formula  system  theory  remark  result
adsorbate-free Al(111)  Mo atom (in F4Mo; bonded to 4 F, and to Al of the surface) of reacted MoF6 (split into F4Mo (on Al) and 2 × F (on Al)), coverage = 0.91/nm2  PBEsol ΔSCF on r2SCAN+rVV10 geometries  not checked against measurements; other products may be lower; less sure for a transition metal in a compound  work-function-corrected Mo 3d5/2 binding energy shift vs. Mo with 6 bonded F neighbours in MoF6 vapour (Φ of the adsorbate-free surface added) -10.41 eV
clean Si(100)-p(2×2) with buckled dimers  Mo atom (bonded to 2 O and 2 Cl) of intact adsorbed MoO2Cl2, coverage = 0.85/nm2  r2SCAN ΔSCF on r2SCAN+rVV10 geometries  not checked against measurements; at best metastable, as a reacted form is lower; less sure, as electrons probably drifted into a level that the hole pulls down; about the mean of a spin-split line; less sure for a transition metal in a compound  Mo 3d5/2 binding energy minus that of Mo coordinated by 2 O and 2 Cl in gas-phase MoO2Cl2 -4.58 eV; Mo 3d5/2 binding energy shift due to final-state effects (reference: Mo attached to 2 O and 2 Cl in an isolated MoO2Cl2 molecule) -3.62 eV